Computed values

Formula & Space group & Case & Theory & Remark & Average DOS within approximately ±0.4 eV of the Fermi level [states/eV per atom] \\
\hline
D022 TaAl3 & - & - & WC & - & 0.183 \\
tetragonal Pd2CoNiSn8 & I4/mmm & - & DFT (PBEsol) & - & 0.418 \\
hcp Al & P6_3/mmc & Cu on a lattice site, 1 in 36 & r2SCAN-L & doubtful & 0.377 \\
W & - & Al on a lattice site, 1 in 32 & r2SCAN+SOC & - & 0.373 \\